We ran r2SCAN+rVV10 on a (001)-oriented surface of CoTeO<sub>3</sub> (Pnma) (5.3 Å film) (remark: not the ground state) and found that its CBM depth below vacuum is 3.7 eV. When a neutral Pd-on-Ru antisite in Zr4RuPd (P4/mmm) (24-atom cell) is calculated with MVS, the near-Fermi-level density of states (DOS, window half-width ≈ 0.4 eV) is 0.717 states/eV per atom. When CuPt<sub>3</sub>Y<sub>2</sub> (P6<sub>3</sub>/mmc) is calculated with r2SCAN, the near-Fermi-level density of states (DOS, window half-width ≈ 0.4 eV) is 0.398 states/eV per atom. When the (10-10) surface of Li3PrSb2 (P-3m1) (3.9 Å film) is calculated with MGGAC, the largest local spin magnetic moment μ<sub>spin</sub> is 2.078 μB.